Calculated properties

Task: estimate the r2SCAN meta-GGA result for Cd5SSeTe3 (space group R3m, #160).
Answer: ΔEf -0.62 eV per atom

Task: estimate the RPA@r2SCAN result for SrPbSe2 (space group P4/mmm, #123).
Answer: ΔEf -1.50 eV per atom

Q: What does optB88-vdW give for Ta2W3Ti2 (space group R-3m, #166) (remark: doubtful: it includes the strain energy of another functional's geometry)?
A: The ΔEf is -0.01 eV per atom.

Q: What does rev-vdW-DF2 give for HfZr3Ge4 (space group Cm) (remark: doubtful: it includes the strain energy of another functional's geometry)?
A: The ΔEf is -0.74 eV per atom.

In the lab, NaNO2 (Imm2) shows a formation enthalpy of -358.7 kJ/mol, or -0.9294 eV/atom (298 K).
Task: estimate the RPA@r2SCAN result for NaNO2 (space group Imm2, #44).
Answer: ΔEf -0.94 eV per atom

Task: estimate the DFT-LDA result for Ag2CdVTe4 (space group I-42m, #121) (remark: doubtful: it includes the strain energy of another functional's geometry).
Answer: ΔEf -0.02 eV per atom

Task: estimate the SevenNet-0 (machine-learned potential) result for Li2Al (space group Cmcm, #63).
Answer: ΔEf -0.16 eV per atom

Q: What does RPA@r2SCAN give for RbNCO (space group R3m, #160)?
A: The ΔEf is -1.03 eV per atom.